Computed values

* CH3C(O)O* + O* -> CH2C(O)O* + OH* on Rh (100): optB88-vdW//rev-vdW-DF2 (remark: not checked against measurements) ΔE of reaction with adsorbates at infinite separation 0.01 eV
* cubic Y2O3 (Ia-3), Si on Y's site, on the Y site with 6 O neighbours at a mean 2.28 Å, net spin 0 μB at charge -1 and 1 μB at charge -2, in a metastable form at charge -1: DD-r2SCAN + one-dimensional multiphonon theory with HSE06 coupling (remark: it has rearranged away from the named sites; other routes probably dominate; such values missed their lab check badly, and real capture can be far faster) σn (direct multiphonon, 300 K, q = -1) 7.3e-19 cm²